Calculated properties

| formula | method | Ta-Si bond length to the leaving ligand in the reactant [angstrom] | sum of Wiberg-Mayer bond orders to the leaving ligand | relaxed bond stiffness (inverse compliance) of the bond being cleaved [N/m] | q<sub>Bader</sub>(leaving ligand) in the reactant [e] | D<sub>e</sub> (frozen fragment geometries) [kJ mol⁻¹] |
|---|---|---|---|---|---|---|
| gas-phase reaction Ta(SiH3)F4 → TaF4 + SiH3 | PBE0-D3(BJ) | 2.646 | 0.94 | 136 | -0.03 | 253 |